DFT results

Compound  Space group  Case  Method  Result
CsLiPbSe2  -  slab cut parallel to the (001) plane, around 10 Å in thickness, indices relative to the ordered structure's axes, outermost Cs exchanged for Rb  DFT (PBEsol)  mean distance to the nearest neighbour 2.775 Å; height between the outermost atoms 6.168 Å; distance from a replaced site to the nearest atom of the rest of the film 3.387 Å
Mn3Fe3Ni4  P4/mmm  (110) slab, 3.5 Å thin film  DFT (PBEsol)  mean distance to the nearest neighbour 2.400 Å; distance between the film's outermost nuclei 2.165 Å; shortest distance between two atoms 2.279 Å
LiTlHgTe2  C2/m  (110) surface, 8.6 Å film  hybrid DFT (HSE06)  mean distance to the nearest neighbour 2.821 Å; distance between the film's outermost nuclei 8.241 Å; shortest distance between two atoms 2.587 Å
FeRh2Al3  P4/mmm  (101) slab, 8.3 Å thin film  DFT (PBEsol)  mean distance to the nearest neighbour 2.459 Å; distance between the film's outermost nuclei 7.199 Å; shortest distance between two atoms 2.386 Å
Rb  -  slab cut parallel to the (001) plane, ~11 Å thick, outermost Rb replaced by Cs  DFT (PBEsol)  mean distance to the nearest neighbour 4.954 Å; height between the outermost atoms 8.875 Å; distance from a replaced site to the nearest atom of the rest of the film 5.090 Å
SrRhCoSi2  I-4m2  (100) slab, 6.0 Å thin film  DFT (r2SCAN)  mean distance to the nearest neighbour 2.442 Å; distance between the film's outermost nuclei 4.653 Å; shortest distance between two atoms 2.193 Å
baddeleyite (ZrO2)  -  (001) slab, 10.4 Å thin film  DFT (PBEsol)  mean distance to the nearest neighbour 2.019 Å; distance between the film's outermost nuclei 9.969 Å; shortest distance between two atoms 1.966 Å
KTlSe2  I4/mcm  (101) slab, 13.2 Å thin film  hybrid DFT (HSE06)  mean distance to the nearest neighbour 2.808 Å; distance between the film's outermost nuclei 11.97 Å; shortest distance between two atoms 2.474 Å
TaSn2  P6422  (0001) surface, 9.8 Å film  DFT (r2SCAN)  mean distance to the nearest neighbour 2.827 Å; distance between the film's outermost nuclei 7.878 Å; shortest distance between two atoms 2.746 Å
Tl2HgBr4  C2/m  (001) slab, 7.7 Å thin film  hybrid DFT (HSE06)  mean distance to the nearest neighbour 2.819 Å; distance between the film's outermost nuclei 4.649 Å; shortest distance between two atoms 2.482 Å
MgZn3O4  I4/mmm  (100) surface, 6.4 Å film  hybrid DFT (HSE06)  mean distance to the nearest neighbour 2.108 Å; distance between the film's outermost nuclei 4.308 Å; shortest distance between two atoms 2.063 Å
In2Ga2P3As  P3m1  (11-20) slab, 4.0 Å thin film  hybrid DFT (HSE06)  mean distance to the nearest neighbour 2.381 Å; distance between the film's outermost nuclei 2.850 Å; shortest distance between two atoms 2.290 Å